{"formula": "Co(iPr-dad) adsorbed on Al/Co-terminated CoAl(110)", "case": "iPr-dad: 1,4-diisopropyl-1,4-diazabutadiene", "xc": "rev-vdW-DF2", "net charge of the adsorbed species by Bader analysis [e]": -0.99, "Δφ on adsorption at 1.6 nm² per adsorbate [eV]": -0.92, "maximum harmonic vibrational wavenumber of the adsorbate [cm-1]": 3069}
{"formula": "niobium monocarbide (NbC)", "sg": "Fm-3m", "case": "Al_Nb defect", "xc": "optB86b-vdW on r2SCAN geometries", "remark": "not checked against measurements", "solution energy of Al relative to bulk Al and bulk Nb [eV]": 1.87}
{"formula": "IGZO (InGaZnO4)", "sg": "P2/m", "case": "Zn_In defect, Ga and Zn ordered in rows, charge +1, spin 1, on the In site with 6 O at a mean 2.19 Å, about Cs symmetry, nucleus: Zn with 4 O at 1.95 to 2.06 Å, 2.06 Å from the atom with the most spin, mean of 2 alike", "xc": "HSE06", "quadrupole coupling constant of ⁶⁷Zn [MHz]": 19.3, "ηQ": 0.18, "spin density integrated over the atom's Voronoi cell [electrons]": 0.027, "local s-channel spin population (PAW-sphere projection) [electrons]": -0.009, "d-projected spin magnetization within the atom's PAW sphere [electrons]": 0.038}
{"formula": "aqueous cleavage of the Hf-O bond of Hf(OH)3-OAl(OH)2(H2O) (a cluster model of doped or mixed HfO2) by HF2⁻", "case": "3 further explicit waters, etchant at 1 mol/L, a path on which the metal first binds the new group", "xc": "ωB97M-V/C-PCM//B3LYP-D4", "remark": "this method missed its lab check; the metal has fewer neighbors than in many solids, so may react far more easily than its film; the metal may hold too few waters; ωB97M-V's barriers on metals are below measured ones; forms with a further bridge, which can be much lower, were left out", "maximum Gibbs energy rise from the reactants or any minimum to a later transition state at 25 °C [kJ mol⁻¹]": 72.4, "log10 of the Eyring rate constant per bond (s⁻¹) at 25 °C and 1 M etchant": 0.1}
{"formula": "gas-phase reaction MoOCl4 + Si(NH2)(OSiH3)3 → Mo(NHSi(OSiH3)3)(OH)Cl4", "case": "second reactant: a molecular model of an amino group on oxide; surface modeled: silicon oxynitride", "xc": "transition-state theory with Eckart tunneling on PW6B95-D3(BJ)//ωB97X-D3(BJ) (ωB97X-V for some structures)", "remark": "not checked against measurements", "common logarithm of the high-pressure limiting rate coefficient in cm³ molecule⁻¹ s⁻¹ at 100 °C": -34.1, "common logarithm of the high-pressure limiting rate coefficient in cm³ molecule⁻¹ s⁻¹ at 200 °C": -30.6, "common logarithm of the high-pressure limiting rate coefficient in cm³ molecule⁻¹ s⁻¹ at 300 °C": -28.2, "common logarithm of the high-pressure limiting rate coefficient in cm³ molecule⁻¹ s⁻¹ at 400 °C": -26.5}
{"formula": "MoF6 adsorbed on a bare Cu2O(111) slab", "case": "coverage 0.81 per nm², intact", "xc": "r2SCAN+rVV10", "remark": "not checked against measurements; partly dissociated, with a bond stretched by over 18%; the gap nearly closes, so it's sensitive to the cell and method; distant slab atoms move, so it may depend on the cell's size; the surface is metastable, as it has a lower form", "energy of adsorption, negative when adsorption is favorable [eV]": -2.28}
{"formula": "reaction Rh(acac)(cod)* → Rh(cyclo[CH2CH2CHCHCH2CHCHCH])(acac)* + H* on Rh(111) precovered with 3.8 NH per nm²", "case": "1.57 nm² cell, acac: acetylacetonate, cod: 1,5-cyclooctadiene", "xc": "rev-vdW-DF2", "C–H distance in the transition state, breaking bond [Å]": 1.52, "magnitude of the imaginary frequency at the transition state in the rigid-slab approximation [cm-1]": 945, "net Bader charge of the adsorbate at the transition state [e]": -0.54, "zero-point energy contribution to the forward activation barrier [eV]": -0.20}
{"formula": "Zr(OiPr)4 adsorbed on α-cristobalite SiO2(101) with 4.9 single silanols per nm²", "case": "coverage 0.61 per nm², intact", "xc": "r2SCAN+rVV10", "remark": "at best metastable, as a reacted form is lower in r2SCAN+rVV10", "shortest interfacial Zr-O bond, adsorbate Zr to substrate O [Å]": 2.42, "shortest donor-H-to-acceptor distance in O-H···O hydrogen bonds from the surface [Å]": 1.64, "maximum change in Zr–O bond length upon adsorption [Å]": 0.088, "maximum change in C–O bond length upon adsorption [Å]": 0.028}
{"formula": "O-site vacancy in the amorphous phase of Ga2O3", "case": "180-atom sample no. 4", "xc": "HSE06 (relaxed in HSE06)", "remark": "a learned potential made the glass; not checked against measurements; the RPA puts such levels lower in energy; corrected for the glass's own relaxation", "energy separation EC − ET for the +2/0 transition between the lowest-energy sites of the two charge states [eV]": 0.33}
{"formula": "Al(C2H5)Br on Al-terminated Al3Ta(110)", "xc": "rev-vdW-DF2", "nearest-neighbour Al_ads–Ta_surf distance [Å]": 2.69, "minimum Al-Al bond length between adsorbate and surface [Å]": 2.93, "nearest-neighbour Br_ads–Al_surf distance [Å]": 2.58, "d(Al–Br) in the adsorbate [Å]": 2.53, "d(Al–C) in the adsorbate [Å]": 1.99, "longest C–H bond in the adsorbed species [Å]": 1.11}
{"formula": "rocksalt-phase Al0.83Sc0.17N, O on 12.5% of anion sites, compensating cation vacancies on 4.17% of cation sites", "case": "stress-free, one quasi-random Al38Sc8N42O6 cell", "xc": "HSE06 on r2SCAN+rVV10 geometries", "remark": "the same calculation in r2SCAN+rVV10 missed its lab check", "energy relative to the wurtzite phase [meV per formula unit]": 192.2}
{"formula": "wurtzite AlN containing 25 at.% scandium relative to total cations", "case": "(0001) film at +2% biaxial strain, one quasi-random Al36Sc12N48 cell, lowest unconstrained path found for polarization reversal in 48 formula units", "xc": "HSE06 on r2SCAN+rVV10 geometries", "remark": "not checked against measurements", "polarisation switching barrier [meV per formula unit]": 62.5}
{"formula": "amorphous In-Ga-Zn oxide (In:Ga:Zn = 4:1:1)", "case": "In atom (neighbours O at 2.02, 2.06, 2.08 and 2.09 Å; nearest metal Ga at 3.24 Å), defect-free, quenched sample 4", "xc": "LAK ΔSCF on r2SCAN geometries", "remark": "not checked against measurements; a learned potential made the glass", "ΔEB(In 3d) with respect to the pristine-film In average [eV]": 0.39}
{"formula": "solution-phase reaction Si(OH)3(OAs(OH)2) + H3PO4 = Si(OH)3(OP(O)(OH)2) + As(OH)3 (as written, in water)", "case": "undissociated molecules at 1 mol/L in pure water, no explicit solvent", "xc": "ωB97M-V/C-PCM//B3LYP-D4", "remark": "checked against only a few measurements", "change in Gibbs energy on reaction at 25 °C [kJ mol⁻¹]": -1.0}
{"formula": "surface-bound SiO on IrSi (011) in the b < a < c axis setting, Si-terminated", "xc": "detailed balance with unit sticking on optB88-vdW//rev-vdW-DF2", "remark": "the same calculation in rev-vdW-DF2 missed its lab check on binding energies", "lg(k_des/s⁻¹) at T = 200 °C": -16.0, "lg(k_des/s⁻¹) at T = 300 °C": -10.3, "lg(k_des/s⁻¹) at T = 400 °C": -6.3}
{"formula": "formation of Al(CH3CH(CH2)CH3)* and acac* from Al(CH3CH(CH2)CH3)(acac)* on the Al/Ni-terminated (110) facet of NiAl", "case": "acac: acetylacetonate", "xc": "RPBE//rev-vdW-DF2", "remark": "this method puts whole depositions too far uphill", "energy change of the surface reaction, each species adsorbed on its own [eV]": 0.72}
{"formula": "missing O atom near the interface of amorphous Al2O3 with amorphous In3GaZn2O8", "case": "0.4 Å into the amorphous Al2O3 from interface 2, total charge +1, reaction: H in the O vacancy → the vacancy + H on a nearby anion", "xc": "HISS", "remark": "one path at one site in one model; not checked against measurements", "forward activation energy [eV]": 1.78}
{"formula": "Si–N bond cleavage by H2O, aided by H2PO4⁻(aq), in the Si(OH)3-N(SiH3)2 cluster model of silicon nitride", "case": "3 further explicit waters, etchant at 1 mol/L, associative path", "xc": "ωB97M-V/SMD//B3LYP-D4", "remark": "this method missed its lab check; ωB97M-V's Si-N barriers are far below those from measured etch rates", "gas-phase electronic component of the free-energy barrier at 25 °C [kJ mol⁻¹]": -40.4, "contribution of implicit solvation to the free energy of activation at 25 °C [kJ mol⁻¹]": 56.6, "contribution of the zero-point energy change to the free energy of activation at 25 °C [kJ mol⁻¹]": 7.8, "finite-temperature enthalpy correction to the Gibbs free energy barrier (without ZPVE) at 25 °C [kJ mol⁻¹]": -2.1, "−TΔS‡ at 25 °C [kJ mol⁻¹]": 60.3}
{"formula": "hexagonal lanthana", "case": "Ag_i defect, with the pure elements as reservoirs", "xc": "rev-vdW-DF2 with HSE06 band edges", "remark": "a lower state may be missing; not checked against measurements", "defect formation energy at mid-gap [eV]": 3.30, "stable charge state q at midgap EF [e]": 1}
{"formula": "single W atom on suspended pristine single-layer 1H-WSe2, 6% biaxial tension applied", "xc": "rev-vdW-DF2 on r2SCAN+rVV10 geometries", "remark": "not checked against measurements", "penetration barrier through the sheet from the most stable site [eV]": 2.76}
{"formula": "clean Ru(0001) surface", "case": "reaction Hf(NMe2)4 → C8H23HfN4* + H* (by C-H scission; Hf(NMe2)4 = tetrakis(dimethylamido)hafnium) at a full inhibitor layer of 1-hexyne (bound by BuCCH → C6H9* + ½ H2; 6.3 per nm²), less one molecule per cell,, 1.57 nm² cell, gas at 10 Pa", "xc": "transition-state theory on optB88-vdW//r2SCAN+rVV10", "remark": "not checked against measurements; from a constrained structure, not a true saddle; the final products' energy is unknown; with estimated vibrations", "log10 of the net rate per site in s⁻¹ at 150 °C, ignoring competing reactions": -47.0, "log10 of the net rate per site in s⁻¹ at 250 °C, ignoring competing reactions": -39.3, "log10 of the net rate per site in s⁻¹ at 350 °C, ignoring competing reactions": -34.0}
{"formula": "B2 RuAl", "sg": "Pm-3m", "case": "Mn on Ru's site", "xc": "RPBE", "remark": "not checked against measurements", "triply degenerate eigenvalue of the elastic dipole tensor (> 0 for dilatation of the crystal) [eV]": 1.2}
{"formula": "clean TiN(100) surface", "case": "bis(ethylcyclopentadienyl)ruthenium adsorbed on a full inhibitor layer of trichloro(propyl)silane (bound by Si(nPr)Cl3 → SiC3H7Cl2* + Cl*; 1.7 per nm²), less one molecule per cell,, 1.78 nm² cell", "xc": "r2SCAN+rVV10", "remark": "not checked against measurements", "energy change on adsorption of the intact molecule (negative if bound) [eV]": -1.65}
{"formula": "the Σ3 (22-1)/(001)[1-10] asymmetric tilt grain boundary in fcc Au", "xc": "r2SCAN", "distance from the centre of the largest interstitial void to the nearest atomic nucleus [Å]": 2.20}